AuGa7Gd8O24 (P-1); r2SCAN meta-GGA; heat of formation: -2.77 eV per atom
V5O9 (P-1); r2SCAN meta-GGA; calculated density: 4.42 g/cm^3; signed distance to the hull of all other phases (positive above): 101 meV atom⁻¹; cohesive energy: 6.06 eV per atom
KZr4Cu2Si4P2Se2F (P-4m2); r²SCAN+rVV10; magnetic moment per atom: 0.00 μ_B/atom
zinc metaarsenite (P42/mbc); HSE06 hybrid DFT; magnetic moment per atom: 0.00 μ_B/atom
Ag6Al2Zr (I4/mmm), (001) surface; GGA-PBEsol; work function: 4.41 eV
Sr5Ge2Te2 (Cmce); r2SCAN meta-GGA; calculated density: 4.66 g/cm^3; signed distance to the hull of all other phases (positive above): -18 meV atom⁻¹; cohesive energy: 3.67 eV per atom
Al2F7 (I-4m2); r2SCAN meta-GGA; magnetic moment per atom: 0.00 μ_B/atom
S10SrY11Zn2 (C2/m); r2SCAN meta-GGA; average volume per atom: 22.2 Å^3/atom